| Compound | Symmetry | Functional | Atomic volume [Å3/atom] |
|---|---|---|---|
| monoclinic K₂SrCdNiS₄ | Cm | DFT-PBEsol | 25.3 |